DFT results

[PBEsol] ordered Mg0.75Hg0.25 in P6_3/mmc, structure optimized with r2SCAN: ballistic conductance per unit area across the (0001) plane = 0.368 ×10¹⁵ S/m², ballistic conductance per unit area across the (10-10) plane = 0.469 ×10¹⁵ S/m², ballistic conductance per unit area across the (11-20) plane = 0.471 ×10¹⁵ S/m², ballistic conductance per unit area across the (10-11) plane = 0.448 ×10¹⁵ S/m²
[ωB97M-V//ωB97X-D3(BJ)] the gas-phase dissociation Rh(C5Me5)(CO)2 → Rh(CO)2 + C5Me5 (remark: not checked against measurements): energy required to break the bond at T = 0 K = 3.66 eV